germanium-I, N_Ge–F_i, in its lowest form at each charge
functional: HSE06
remark: it may have changed its form
hydrostatic strain-induced shift in formation energy for charge state q = 0 at ΔV/V = +1.5%: 48 meV
E_f(ε) − E_f(0) for charge state q = 0, biaxial strain ε = -2% in the (001) plane, most favorable orientation: -192 meV
E_f(ε) − E_f(0) for charge state q = 0, biaxial strain ε = +2% in the (001) plane, most favorable orientation: 21 meV
E_form(ε = +1%) − E_form(ε = 0), uniaxial σ ∥ [110], q = 0, lowest-energy orientation: -87 meV